Computed values

scandium aluminum silicide ScAl2Si [I-4m2], (100) surface plane, d_slab = 5.8 Å by PET-MAD-S 1.6 (machine-learned potential) => specific surface energy 1.32 J/m2
C2 Ge1 Sn1 Ti4 [P-6m2], point defect In_Sn, 1 out of 4 by optB86b-vdW => DOS within ~0.4 eV of E_F 0.439 states/eV per atom
Ni2Sn3 intermetallic [P63/mmc], neutral point defect v_Sn (10-fold site), 30-atom host supercell by hybrid DFT (HSE06) => DOS within ~0.4 eV of E_F 0.331 states/eV per atom
HfTi3Mn2 intermetallic [P4/mmm] by PET-OMat-S (machine-learned potential) => heat of formation -0.16 eV per atom
Ag1 Br3 Cl3 Cs2 Cu1 [Fmm2] by DFT (r2SCAN) => heat of formation -1.29 eV per atom
C1 Nb6 P2 [C2/m] by r²SCAN+SOC => theoretical energy band gap 0.00 eV
Ca2MgAu intermetallic [P4/mmm], (110) surface plane, d_slab = 10.2 Å by r²SCAN+SOC => workfunction 2.82 eV
magnesium beryllium zinc telluride MgBeZn2Te4 [P3m1], point defect Al_Zn (site 1 of 2), 1 out of 8 by DFT (r2SCAN) (remark: doubtful: the moment doesn't fit the electron count, so bands are partly filled on this k-mesh) => total spin moment per cell 0.501 Bohr magnetons, maximum local spin moment 0.048 Bohr magnetons
PbCuF4 [C2/m], (010) surface, 11.5 Å film by SevenNet-0 (machine-learned potential) (remark: doubtful: the cells may differ in a second way, such as a distortion that only some of them made, so their differences needn't come from the stated change) => specific surface energy 0.27 J/m2
CuPN2 [I-42d], Te substituting for Cu, 1 in 8 by r²SCAN+rVV10 => total spin moment per cell 1 Bohr magnetons, maximum local spin moment 0.184 Bohr magnetons
delta-MoN [P63mc] by hybrid DFT (HSE06) => DOS within ~0.4 eV of E_F 0.263 states/eV per atom
Sc2Ni3Zn intermetallic [P63/mmc], point defect Ti_Sc, 1 out of 12 by DFT (LDA) => DOS within ~0.4 eV of E_F 0.734 states/eV per atom
UCuGa intermetallic [P63/mmc], (10-10) surface plane, d_slab = 4.0 Å by DFT (PBEsol) => specific surface energy 1.67 J/m2
cobalt palladium silicide Co2PdSi2 [P4/mbm] by DFT (r2SCAN) => heat of formation -0.42 eV per atom
InGaZnO4 [R3m], Mn substituting for Ga, 1 in 4 by DFT (r2SCAN) => total spin moment per cell 4 Bohr magnetons, maximum local spin moment 3.399 Bohr magnetons
tungsten molybdenum vanadium selenide WMoVSe6 [Cm] by DFT (r2SCAN) (remark: doubtful: it includes the strain energy of another functional's geometry) => heat of formation -0.71 eV per atom